{"formula": "elementary step Ru(CO)₄* + * → Ru(CO)₃* + CO* on Ru(0001)", "xc": "rev-vdW-DF2", "remark": "it probably has a faster way to split; an earlier saddle may be higher", "Ru-O bond length in the transition state (breaking bond) [Å]": 2.75, "modulus of the imaginary harmonic frequency of the transition structure on a rigid slab [1/cm]": 9, "net Bader charge of the adsorbate at the transition state [e]": -0.77, "zero-point vibrational energy correction to the forward reaction barrier [eV]": 0.01}